the reaction Ru(C6H6)(chd)(g) + 24 O3(g) → Ru(s) + 12 CO2(g) + 7 H2(g) + 24 O2(g) (chd: 1,3-cyclohexadiene) was studied in ωB97M-V with measured sublimation enthalpies (remark: this method missed its lab check), where its ΔH_rxn(298 K) equals -96.20 eV.
Within ωB97M(2) with measured sublimation enthalpies, the reaction Ir(C2H4)2Cp(g) + 20 N2O(g) → Ir(s) + 9 CO2(g) + 9/2 H2(g) + 20 N2(g) + 2 H2O(g) (remark: the same calculation in ωB97M-V missed its lab check) is found to have a ΔH_rxn(298 K) of -60.30 eV.
Within CCSD(T) with measured sublimation enthalpies, the reaction 1/2 [RhCl3]2(g) + 3/4 Si2H6(g) → Rh(s) + 3/2 SiCl2(g) + 9/4 H2(g) is found to have a ΔH_rxn(298 K) of -2.66 eV.
Within CCSD(T) with measured sublimation enthalpies, the reaction Mo(N(CH3)2)4(g) + 20/3 O3(g) → Mo(s) + 8 CO2(g) + 12 H2(g) + 4 NO(g) is found to have a ΔH_rxn(298 K) of -40.28 eV.